First-principles data

1. rutile titanium(IV) oxide [P42/mnm], Cu_Ti center, spin-3/2 center with charge 0 and roughly C1 symmetry: DD-PBE0 on HSE06 geometries (remark: a lower, rearranged state exists) total spin-up minus spin-down population of the Cu atoms 1.02 electrons, total spin-up minus spin-down population of the O atoms 1.99 electrons, total spin-up minus spin-down population of the Ti atoms -0.02 electrons